{"formula": "RbNaLiCuTe2", "sg": "#99", "xc": "HSE06+D3", "calculated VBM–CBM gap [eV]": 1.9}
{"formula": "Li2BaTiSe4", "sg": "#121", "xc": "r2SCAN+rVV10", "calculated VBM–CBM gap [eV]": 1.9}
{"formula": "CoPd3", "sg": "Pm-3m", "xc": "r2SCAN meta-GGA", "calculated VBM–CBM gap [eV]": 0.0}
{"formula": "HAsO3", "sg": "P1", "xc": "HSE06 hybrid DFT", "calculated VBM–CBM gap [eV]": 4.8}
{"formula": "ZrTaVCo3Sn2Bi", "sg": "#8", "xc": "HSE06 hybrid DFT", "calculated VBM–CBM gap [eV]": 1.4}
{"formula": "GaRe3N6", "sg": "#182", "xc": "r2SCAN meta-GGA", "calculated VBM–CBM gap [eV]": 0.5}
{"formula": "BeAl7Ta16O48", "sg": "#65", "xc": "HSE06 hybrid DFT", "calculated VBM–CBM gap [eV]": 1.3}
{"formula": "BaLa2O4", "sg": "#62", "xc": "r2SCAN+rVV10", "calculated VBM–CBM gap [eV]": 3.5}
{"formula": "Lu2Hf4Ta2C7O", "sg": "R-3m", "case": "no spin", "xc": "r2SCAN meta-GGA", "calculated VBM–CBM gap [eV]": 0.0}
{"formula": "LiMgAlO3", "sg": "#151", "xc": "DD-RSH-CAM", "calculated VBM–CBM gap [eV]": 9.1}
{"formula": "Pb2YSbO6", "sg": "#15", "xc": "G0W0 with spin-orbit coupling", "calculated VBM–CBM gap [eV]": 4.1}
{"formula": "CsAc3Sb2Te2", "sg": "#166", "xc": "HSE06 hybrid DFT", "calculated VBM–CBM gap [eV]": 0.9}
{"formula": "Tl2Zr4N3", "sg": "#164", "xc": "r2SCAN meta-GGA", "calculated VBM–CBM gap [eV]": 0.0}
{"formula": "Cd4PS2Cl", "sg": "#82", "xc": "r2SCAN+rVV10", "calculated VBM–CBM gap [eV]": 1.4}
{"formula": "Sc2SiO5", "sg": "#14", "xc": "HSE06 hybrid DFT", "calculated VBM–CBM gap [eV]": 6.0}
{"formula": "ZnIn2S4", "sg": "#91", "xc": "HSE06 hybrid DFT", "calculated VBM–CBM gap [eV]": 1.8, "measured": "ZnIn2S4 (phase not stated): optical gap = 2.47 eV (powder, direct Tauc plot, sample DI-120 prepared at 120 C, diffuse reflectance)"}